Simulation summary

AM05 predicts that YScInN₃ (P3m1, no. 156) (remark: doubtful) has a hole mass (harmonic mean over directions) of 0.537 m_e.

optB88-vdW predicts that RbLiTa2O6 (Pmm2) (+2% uniaxial strain along [100], other dimensions held) (remark: doubtful) has a hole mass (harmonic mean over directions) of 1.933 m_e.

GGA-PBEsol gives BeZn₃S₄ (P3m1, no. 156) a hole mass (harmonic mean over directions) of 0.489 m_e, a shear modulus (Hill average) of 37.66 GPa, a Young's modulus (Hill average) of 97.98 GPa, an elastic constant C11 of 130.8 GPa and an elastic constant C12 of 58.91 GPa.

GGA-PBEsol gives cinnabar (mercuric sulfide) a hole mass (harmonic mean over directions) of 1.028 m_e.